Relaxed structures from a DFT study of Li on Ga's site at the threading edge (a-type) dislocation in GaN (P63mc)

They can include metastable forms and reference structures, such as a clean host or a free molecule. Learned potentials proposed many of the starting structures, and made any amorphous part.

The defect in the dipole's cell (Ga339LiN340, charge +2), relaxed in r2SCAN:
680
Lattice="27.1054 0 -0.0001 1.511 27.6512 -0.0001 0 0 10.3674" pbc="T T T"
Ga 16.185 1.616 -0.001
Ga 12.819 1.768 0
Ga 4.132 4.712 0.008
Ga 7.856 4.732 0.01
Ga 24.169 9.839 -0.001
Ga 27.198 10.041 0
Ga 11.894 10.136 -0.001
Ga 19.516 12.529 0.001
Ga 22.58 12.546 0.001
Ga 4.448 13.289 0
Ga 7.52 13.311 0
Ga 21.035 15.232 0.006
Ga 18.053 15.417 0.005
Ga 2.891 15.986 0
Ga 9.053 16.029 0
Ga 5.97 16.071 -0.001
Ga 16.745 18.422 0.011
Ga 25.319 18.479 0.002
Ga 13.715 18.612 0.001
Ga 1.262 18.691 0
Ga 10.634 18.755 0
Ga 23.187 21.149 0.001
Ga 15.598 21.29 0.002
Ga 21.012 23.718 0.015
Ga 17.535 23.897 0.017
Ga 24.535 23.92 0.005
Ga 14.152 24.077 0.001
Ga 19.34 26.502 0.002
Ga 22.713 26.503 0.002
Ga 15.942 26.662 0.004
Ga 26.135 26.666 0.001
Ga 2.442 26.841 -0.001
Ga 12.556 26.837 0
Ga 19.646 18.079 0.052
Ga 18.878 21.115 0.081
N 2.102 7.359 1.95
N 5.206 7.799 1.934
N 6.784 7.811 1.935
N 17.974 9.809 1.943
N 21.079 9.768 1.942
N 24.176 9.848 1.942
N 14.902 9.957 1.944
N 27.215 10.052 1.942
N 11.873 10.15 1.944
N 3.035 10.381 1.925
N 8.941 10.426 1.925
N 5.987 10.659 1.91
N 19.526 12.544 1.934
N 22.579 12.561 1.934
N 16.505 12.707 1.94
N 25.581 12.774 1.937
N 13.51 12.923 1.942
N 1.433 13.073 1.935
N 10.534 13.144 1.936
N 4.435 13.303 1.93
N 7.526 13.324 1.93
N 21.046 15.251 1.923
N 18.056 15.428 1.935
N 24.013 15.466 1.928
N 15.093 15.695 1.942
N 26.963 15.79 1.939
N 12.094 15.888 1.94
N 2.878 15.999 1.938
N 9.06 16.04 1.938
N 5.967 16.078 1.938
N 19.64 18.106 1.921
N 22.449 18.1 1.904
N 16.726 18.455 1.945
N 25.331 18.5 1.941
N 13.706 18.626 1.943
N 1.265 18.701 1.941
N 4.374 18.806 1.942
N 7.511 18.826 1.943
N 10.634 18.762 1.943
N 23.281 21.137 1.948
N 26.526 21.341 1.945
N 2.655 21.482 1.95
N 19.521 1.534 1.963
N 16.19 1.591 1.965
N 22.857 1.574 1.963
N 12.816 1.748 1.964
N 26.248 1.72 1.963
N 2.559 1.905 1.966
N 9.42 1.924 1.967
N 5.994 2.084 1.975
N 17.879 4.278 1.958
N 21.165 4.262 1.957
N 24.475 4.331 1.959
N 14.581 4.373 1.96
N 0.733 4.49 1.964
N 11.237 4.537 1.965
N 4.17 4.704 1.977
N 7.814 4.726 1.979
N 19.523 7.004 1.95
N 22.737 7.024 1.951
N 16.317 7.073 1.951
N 25.963 7.139 1.952
N 13.112 7.216 1.953
N 9.881 7.417 1.951
N 18.733 21.148 1.955
N 15.54 21.299 1.952
N 12.339 21.445 1.952
N 9.121 21.537 1.951
N 5.892 21.55 1.95
N 21.036 23.654 1.99
N 17.523 23.893 1.977
N 24.529 23.876 1.971
N 14.147 24.061 1.962
N 27.94 24.074 1.96
N 4.191 24.219 1.958
N 10.814 24.207 1.959
N 7.507 24.265 1.958
N 19.351 26.469 1.972
N 22.712 26.464 1.972
N 15.942 26.641 1.967
N 26.131 26.626 1.965
N 2.437 26.807 1.962
N 12.556 26.813 1.964
N 5.829 26.962 1.965
N 9.181 26.964 1.966
Ga 17.847 0.681 2.592
Ga 21.19 0.678 2.591
Ga 14.471 0.828 2.593
Ga 24.58 0.819 2.591
Ga 0.884 0.994 2.593
Ga 11.087 0.999 2.594
Ga 4.307 1.163 2.592
Ga 7.682 1.165 2.592
Ga 16.215 3.44 2.591
Ga 19.518 3.382 2.59
Ga 22.829 3.421 2.59
Ga 12.882 3.586 2.593
Ga 26.182 3.557 2.592
Ga 2.478 3.738 2.6
Ga 9.503 3.759 2.6
Ga 5.996 3.954 2.607
Ga 17.905 6.121 2.59
Ga 21.134 6.103 2.59
Ga 14.682 6.216 2.59
Ga 24.375 6.17 2.59
Ga 0.527 6.323 2.592
Ga 11.451 6.375 2.592
Ga 3.798 6.509 2.605
Ga 8.196 6.535 2.606
Ga 19.516 8.841 2.591
Ga 16.397 8.913 2.592
Ga 22.651 8.859 2.592
Ga 25.76 8.973 2.594
Ga 13.323 9.06 2.594
Ga 1.699 9.186 2.6
Ga 10.295 9.253 2.6
Ga 4.606 9.576 2.607
Ga 7.384 9.596 2.607
Ga 17.973 11.639 2.591
Ga 21.056 11.592 2.591
Ga 24.136 11.674 2.592
Ga 14.945 11.802 2.591
Ga 27.153 11.895 2.591
Ga 11.949 12.006 2.591
Ga 3.005 12.21 2.594
Ga 8.977 12.257 2.594
Ga 5.988 12.427 2.597
Ga 19.503 14.354 2.589
Ga 22.577 14.366 2.594
Ga 16.502 14.543 2.59
Ga 25.583 14.599 2.589
Ga 13.532 14.775 2.588
Ga 1.434 14.906 2.59
Ga 10.536 14.981 2.589
Ga 4.444 15.113 2.593
Ga 7.51 15.135 2.592
Ga 20.997 17.03 2.587
Ga 18.099 17.263 2.572
Ga 24.016 17.26 2.589
Ga 15.159 17.545 2.59
Ga 26.927 17.623 2.591
Ga 12.131 17.728 2.588
Ga 2.854 17.823 2.59
Ga 5.952 17.902 2.589
Ga 9.06 17.867 2.589
Ga 22.238 19.774 2.649
Ga 17.079 20.298 2.562
Ga 25.05 20.315 2.584
Ga 13.895 20.457 2.583
Ga 28.2 20.523 2.584
Ga 4.299 20.634 2.586
Ga 10.708 20.593 2.585
Ga 7.508 20.656 2.586
Ga 19.165 22.886 2.6
Ga 22.855 22.964 2.603
Ga 15.778 23.125 2.585
Ga 26.301 23.167 2.588
Ga 2.555 23.313 2.587
Ga 12.444 23.278 2.586
Ga 5.864 23.384 2.587
Ga 9.149 23.371 2.587
Ga 21.023 25.561 2.593
Ga 17.601 25.723 2.595
Ga 24.459 25.728 2.59
Ga 14.21 25.895 2.591
Ga 27.879 25.91 2.59
Ga 10.841 26.048 2.59
Ga 4.165 26.058 2.589
Ga 7.507 26.106 2.589
Li 19.572 19.737 2.831
N 17.909 6.127 4.543
N 21.129 6.112 4.543
N 14.704 6.218 4.542
N 24.353 6.178 4.542
N 0.456 6.32 4.541
N 11.526 6.366 4.542
N 3.571 6.491 4.528
N 8.428 6.514 4.528
N 19.515 8.838 4.535
N 16.398 8.904 4.535
N 22.647 8.857 4.535
N 13.336 9.044 4.535
N 25.748 8.963 4.534
N 1.668 9.165 4.534
N 10.328 9.226 4.535
N 4.541 9.542 4.509
N 7.451 9.56 4.51
N 17.965 11.625 4.53
N 21.057 11.585 4.53
N 24.146 11.664 4.53
N 14.936 11.784 4.533
N 27.162 11.88 4.532
N 11.941 11.982 4.534
N 3.005 12.197 4.524
N 8.978 12.241 4.525
N 5.989 12.381 4.515
N 19.5 14.337 4.521
N 22.593 14.355 4.523
N 16.495 14.526 4.529
N 25.591 14.594 4.527
N 13.522 14.752 4.534
N 1.441 14.894 4.529
N 10.526 14.965 4.531
N 4.45 15.092 4.526
N 7.501 15.113 4.527
N 21.049 16.994 4.506
N 18.098 17.242 4.514
N 23.989 17.284 4.515
N 15.166 17.525 4.536
N 26.91 17.616 4.533
N 12.131 17.715 4.536
N 2.847 17.814 4.533
N 5.946 17.893 4.534
N 9.054 17.856 4.534
N 21.788 19.877 4.507
N 17.175 20.259 4.543
N 24.904 20.308 4.538
N 13.927 20.456 4.545
N 28.158 20.525 4.542
N 4.284 20.639 4.542
N 10.714 20.594 4.543
N 7.503 20.66 4.542
N 2.547 23.331 4.55
N 5.86 23.401 4.548
N 9.148 23.387 4.549
N 17.844 0.704 4.559
N 21.195 0.702 4.558
N 24.583 0.85 4.554
N 14.469 0.853 4.557
N 0.886 1.027 4.556
N 11.084 1.028 4.558
N 4.312 1.201 4.562
N 7.675 1.201 4.563
N 19.518 3.399 4.551
N 22.83 3.442 4.551
N 16.214 3.457 4.552
N 12.884 3.604 4.553
N 26.179 3.581 4.552
N 2.474 3.763 4.562
N 9.508 3.78 4.564
N 5.995 4.024 4.579
N 19.219 22.956 4.578
N 22.847 22.958 4.572
N 15.795 23.133 4.557
N 26.285 23.172 4.555
N 12.447 23.294 4.551
N 21.031 25.588 4.57
N 17.606 25.746 4.564
N 24.461 25.754 4.557
N 14.211 25.919 4.557
N 27.877 25.938 4.554
N 4.167 26.088 4.555
N 7.505 26.131 4.554
N 10.836 26.075 4.556
N 20.262 19.85 4.668
Ga 4.881 7.72 5.097
Ga 7.116 7.739 5.099
Ga 16.185 1.616 5.183
Ga 19.518 1.558 5.182
Ga 22.858 1.604 5.182
Ga 26.246 1.749 5.182
Ga 12.819 1.768 5.183
Ga 2.556 1.927 5.183
Ga 9.427 1.941 5.184
Ga 5.996 2.11 5.182
Ga 17.879 4.293 5.18
Ga 21.161 4.279 5.18
Ga 24.465 4.349 5.179
Ga 14.589 4.386 5.179
Ga 0.71 4.501 5.178
Ga 11.262 4.543 5.178
Ga 4.124 4.723 5.187
Ga 7.865 4.743 5.188
Ga 19.52 7.009 5.179
Ga 22.72 7.029 5.179
Ga 16.331 7.074 5.179
Ga 25.912 7.14 5.178
Ga 13.165 7.212 5.177
Ga 1.946 7.349 5.184
Ga 10.043 7.404 5.184
Ga 17.971 9.801 5.182
Ga 21.073 9.762 5.182
Ga 24.167 9.84 5.183
Ga 14.91 9.946 5.181
Ga 27.194 10.043 5.183
Ga 11.898 10.138 5.182
Ga 3.008 10.383 5.181
Ga 8.975 10.428 5.181
Ga 5.99 10.591 5.171
Ga 19.516 12.53 5.183
Ga 22.581 12.545 5.185
Ga 16.496 12.693 5.181
Ga 25.588 12.758 5.182
Ga 13.504 12.904 5.18
Ga 1.442 13.063 5.181
Ga 10.532 13.135 5.181
Ga 4.45 13.28 5.182
Ga 7.518 13.301 5.182
Ga 21.037 15.229 5.185
Ga 18.054 15.42 5.177
Ga 24.017 15.448 5.182
Ga 15.086 15.672 5.181
Ga 26.977 15.769 5.182
Ga 12.088 15.873 5.182
Ga 2.892 15.983 5.183
Ga 9.052 16.026 5.183
Ga 5.97 16.067 5.182
Ga 19.654 18.085 5.18
Ga 22.415 18.083 5.185
Ga 16.752 18.427 5.178
Ga 25.323 18.48 5.187
Ga 13.716 18.613 5.182
Ga 1.264 18.69 5.184
Ga 4.375 18.803 5.182
Ga 7.51 18.823 5.182
Ga 10.634 18.754 5.182
Ga 18.889 21.127 5.172
Ga 23.206 21.155 5.188
Ga 15.603 21.289 5.171
Ga 26.49 21.343 5.177
Ga 12.355 21.449 5.179
Ga 2.647 21.493 5.179
Ga 9.125 21.543 5.18
Ga 5.892 21.56 5.18
Ga 21.012 23.72 5.198
Ga 17.532 23.904 5.191
Ga 24.536 23.924 5.19
Ga 14.152 24.077 5.183
Ga 27.945 24.104 5.183
Ga 4.196 24.242 5.181
Ga 10.815 24.225 5.181
Ga 7.509 24.282 5.181
Ga 19.34 26.503 5.186
Ga 22.714 26.503 5.184
Ga 15.941 26.664 5.186
Ga 26.135 26.666 5.184
Ga 2.441 26.839 5.183
Ga 12.556 26.836 5.184
Ga 5.835 26.987 5.182
Ga 9.178 26.985 5.182
N 19.52 1.533 7.147
N 16.19 1.59 7.148
N 22.857 1.574 7.147
N 12.817 1.746 7.148
N 26.249 1.721 7.147
N 17.879 4.278 7.141
N 21.165 4.262 7.141
N 24.475 4.332 7.143
N 14.582 4.372 7.144
N 0.733 4.49 7.147
N 11.238 4.536 7.148
N 19.523 7.004 7.134
N 22.737 7.024 7.135
N 16.317 7.073 7.136
N 25.962 7.139 7.137
N 13.113 7.215 7.138
N 2.103 7.358 7.143
N 9.88 7.414 7.144
N 5.213 7.801 7.149
N 6.778 7.813 7.15
N 17.975 9.809 7.126
N 21.079 9.769 7.126
N 24.175 9.85 7.126
N 14.903 9.956 7.128
N 11.873 10.149 7.129
N 27.214 10.053 7.127
N 3.035 10.382 7.112
N 8.941 10.426 7.112
N 5.987 10.662 7.089
N 19.526 12.546 7.118
N 22.576 12.566 7.118
N 16.505 12.704 7.122
N 25.58 12.775 7.121
N 13.51 12.922 7.126
N 1.432 13.073 7.12
N 10.534 13.144 7.121
N 4.435 13.304 7.113
N 7.527 13.326 7.113
N 21.038 15.261 7.104
N 18.054 15.424 7.113
N 24.012 15.471 7.114
N 15.092 15.692 7.125
N 26.963 15.789 7.123
N 12.093 15.888 7.124
N 2.878 15.999 7.121
N 9.06 16.04 7.122
N 5.967 16.078 7.121
N 19.591 18.072 7.106
N 22.454 18.113 7.094
N 16.716 18.447 7.123
N 25.338 18.503 7.125
N 13.699 18.628 7.125
N 1.268 18.701 7.125
N 4.375 18.807 7.126
N 7.511 18.826 7.127
N 10.631 18.763 7.126
N 18.657 21.15 7.125
N 23.379 21.163 7.121
N 15.52 21.304 7.128
N 26.545 21.343 7.13
N 12.331 21.448 7.133
N 2.662 21.483 7.133
N 9.119 21.538 7.134
N 5.894 21.551 7.134
N 14.145 24.061 7.145
N 27.944 24.077 7.143
N 4.193 24.22 7.142
N 10.813 24.209 7.143
N 7.507 24.266 7.142
N 26.133 26.63 7.148
N 2.438 26.809 7.146
N 12.556 26.813 7.148
N 5.829 26.963 7.149
N 9.181 26.965 7.149
N 2.56 1.906 7.151
N 9.42 1.925 7.152
N 5.994 2.084 7.159
N 4.17 4.707 7.159
N 7.814 4.729 7.161
N 21.033 23.644 7.174
N 17.526 23.88 7.157
N 24.539 23.89 7.154
N 19.351 26.465 7.156
N 22.712 26.463 7.155
N 15.944 26.636 7.151
Ga 17.847 0.679 7.776
Ga 21.19 0.678 7.775
Ga 14.472 0.826 7.777
Ga 24.581 0.822 7.775
Ga 0.886 0.996 7.776
Ga 11.086 1 7.777
Ga 4.307 1.164 7.774
Ga 7.682 1.166 7.775
Ga 16.214 3.439 7.774
Ga 19.518 3.382 7.774
Ga 22.829 3.421 7.774
Ga 12.881 3.586 7.775
Ga 26.183 3.559 7.775
Ga 2.482 3.744 7.779
Ga 9.5 3.764 7.779
Ga 5.996 3.957 7.781
Ga 17.905 6.121 7.774
Ga 21.134 6.103 7.773
Ga 14.682 6.216 7.773
Ga 24.375 6.17 7.773
Ga 0.53 6.323 7.77
Ga 11.448 6.375 7.769
Ga 3.825 6.526 7.771
Ga 8.169 6.55 7.772
Ga 19.517 8.841 7.775
Ga 16.397 8.913 7.776
Ga 22.65 8.859 7.776
Ga 25.76 8.973 7.777
Ga 13.322 9.059 7.776
Ga 1.7 9.185 7.778
Ga 10.293 9.251 7.778
Ga 4.61 9.562 7.761
Ga 7.379 9.581 7.76
Ga 17.974 11.638 7.775
Ga 21.055 11.592 7.776
Ga 24.134 11.677 7.776
Ga 14.944 11.8 7.775
Ga 27.152 11.895 7.774
Ga 11.948 12.005 7.774
Ga 3.006 12.209 7.772
Ga 8.976 12.255 7.772
Ga 5.988 12.426 7.772
Ga 19.502 14.353 7.777
Ga 22.575 14.371 7.777
Ga 16.498 14.535 7.773
Ga 25.582 14.601 7.772
Ga 13.529 14.773 7.772
Ga 1.435 14.906 7.773
Ga 10.535 14.98 7.773
Ga 4.445 15.113 7.775
Ga 7.51 15.135 7.774
Ga 21.022 17.028 7.778
Ga 18.044 17.228 7.785
Ga 24.014 17.272 7.772
Ga 15.141 17.539 7.773
Ga 26.929 17.623 7.774
Ga 12.126 17.727 7.772
Ga 2.855 17.823 7.773
Ga 5.952 17.902 7.773
Ga 9.058 17.866 7.773
Ga 19.807 19.833 7.754
Ga 22.21 19.862 7.768
Ga 16.991 20.271 7.782
Ga 25.066 20.319 7.776
Ga 13.876 20.459 7.768
Ga 28.208 20.524 7.768
Ga 4.302 20.635 7.77
Ga 10.703 20.593 7.769
Ga 7.507 20.656 7.77
Ga 19.163 22.926 7.799
Ga 22.878 22.962 7.783
Ga 15.77 23.125 7.773
Ga 26.307 23.168 7.77
Ga 2.557 23.314 7.77
Ga 12.441 23.28 7.77
Ga 5.864 23.385 7.771
Ga 9.149 23.372 7.771
Ga 21.026 25.561 7.778
Ga 17.6 25.72 7.779
Ga 24.464 25.735 7.775
Ga 14.209 25.895 7.776
Ga 27.881 25.913 7.774
Ga 10.84 26.049 7.773
Ga 4.166 26.06 7.773
Ga 7.507 26.107 7.773
N 17.844 0.703 9.742
N 21.195 0.701 9.742
N 24.583 0.85 9.739
N 14.47 0.852 9.74
N 0.888 1.03 9.74
N 11.082 1.03 9.741
N 4.313 1.202 9.746
N 7.675 1.203 9.746
N 19.518 3.399 9.735
N 22.83 3.442 9.734
N 16.213 3.457 9.735
N 12.882 3.605 9.737
N 26.181 3.583 9.736
N 2.48 3.772 9.745
N 9.502 3.788 9.746
N 17.907 6.127 9.727
N 21.13 6.112 9.726
N 14.699 6.218 9.726
N 24.358 6.178 9.726
N 0.467 6.318 9.722
N 11.513 6.364 9.723
N 3.631 6.501 9.716
N 8.366 6.523 9.717
N 19.514 8.838 9.719
N 16.396 8.904 9.719
N 22.648 8.857 9.719
N 13.331 9.043 9.719
N 25.753 8.963 9.717
N 1.68 9.165 9.717
N 10.317 9.226 9.718
N 4.563 9.56 9.687
N 7.431 9.58 9.687
N 17.965 11.625 9.714
N 21.057 11.585 9.714
N 24.146 11.664 9.713
N 14.935 11.783 9.716
N 27.165 11.878 9.715
N 11.938 11.981 9.718
N 3.01 12.197 9.706
N 8.973 12.242 9.707
N 5.989 12.399 9.694
N 19.498 14.338 9.706
N 22.589 14.356 9.705
N 16.496 14.526 9.712
N 25.591 14.593 9.71
N 13.521 14.751 9.717
N 1.442 14.893 9.713
N 10.524 14.965 9.714
N 4.449 15.097 9.709
N 7.501 15.118 9.71
N 21.034 16.998 9.683
N 18.094 17.242 9.706
N 23.986 17.281 9.699
N 15.162 17.522 9.718
N 26.908 17.616 9.717
N 12.13 17.714 9.72
N 2.846 17.815 9.717
N 5.946 17.895 9.717
N 9.054 17.857 9.718
N 20.248 19.848 9.691
N 21.819 19.855 9.709
N 17.165 20.252 9.734
N 24.902 20.31 9.735
N 13.925 20.456 9.729
N 28.157 20.526 9.728
N 4.284 20.64 9.726
N 10.714 20.595 9.727
N 7.503 20.661 9.726
N 15.795 23.131 9.741
N 26.285 23.173 9.738
N 2.547 23.331 9.734
N 12.447 23.294 9.735
N 5.86 23.402 9.732
N 9.148 23.387 9.733
N 17.607 25.74 9.746
N 24.46 25.753 9.743
N 14.21 25.92 9.74
N 27.878 25.939 9.738
N 4.167 26.089 9.738
N 7.505 26.132 9.738
N 10.835 26.076 9.739
N 5.995 4.027 9.76
N 19.224 22.937 9.759
N 22.848 22.955 9.753
N 21.031 25.587 9.753
Ga 19.518 1.558 10.366
Ga 22.858 1.604 10.366
Ga 26.246 1.75 10.366
Ga 2.557 1.93 10.366
Ga 9.426 1.943 10.366
Ga 5.996 2.108 10.366
Ga 17.878 4.293 10.364
Ga 21.161 4.279 10.364
Ga 24.466 4.349 10.363
Ga 14.589 4.386 10.363
Ga 0.712 4.498 10.364
Ga 11.261 4.54 10.364
Ga 19.52 7.009 10.363
Ga 22.722 7.029 10.363
Ga 16.328 7.074 10.362
Ga 25.917 7.139 10.362
Ga 13.16 7.212 10.361
Ga 1.946 7.347 10.363
Ga 10.044 7.402 10.364
Ga 4.798 7.806 10.354
Ga 7.198 7.827 10.356
Ga 17.97 9.8 10.366
Ga 21.074 9.761 10.366
Ga 14.907 9.945 10.365
Ga 3.005 10.393 10.366
Ga 8.978 10.438 10.366
Ga 5.991 10.63 10.365
Ga 16.495 12.692 10.366
Ga 25.59 12.756 10.365
Ga 13.503 12.903 10.365
Ga 1.442 13.063 10.364
Ga 10.531 13.136 10.365
Ga 24.017 15.447 10.363
Ga 15.085 15.67 10.366
Ga 26.977 15.769 10.366
Ga 12.087 15.872 10.366
Ga 22.408 18.081 10.355
Ga 4.374 18.804 10.366
Ga 7.51 18.824 10.366
Ga 26.487 21.344 10.359
Ga 12.354 21.45 10.366
Ga 2.646 21.493 10.364
Ga 9.125 21.544 10.365
Ga 5.891 21.56 10.364
Ga 27.944 24.104 10.366
Ga 4.196 24.242 10.365
Ga 10.815 24.225 10.365
Ga 7.509 24.282 10.365
Ga 5.835 26.987 10.365
Ga 9.178 26.986 10.366
